Calculated properties

* pristine hexagonal La2O3(0001), Hf atom (bonded to 4 N, and to O of the surface) of intact adsorbed Hf(NMe2)4, θ = 0.83 nm⁻²: r2SCAN ΔSCF on r2SCAN+rVV10 geometries (remark: not checked against measurements; less sure for a transition metal in a compound) initial-state component of the Hf 4f7/2 CLS relative to Hf bonded to 4 N in gaseous TDMAH 0.70 eV